Compound; Case; Method; Remark; Fermi contact term for ⁶⁹Ga [MHz]; ⁶⁹Ga anisotropic hyperfine parameter b (A∥ = a + 2b) [MHz]
GaN; magnesium atom occupying a gallium lattice site adjacent to a phosphorus atom occupying a nitrogen lattice site, charge 0, spin 1/2, about C3v symmetry, nucleus: Ga with 4 N at 1.91 to 1.96 Å, 3.74 Å from the atom with the most spin, mean of 6 alike; r²SCAN on HSE06 geometries; "the isotropic part lacks core polarization; in a test radical the isotropic part was over 25% off the all-electron value"; -9.90; 0.31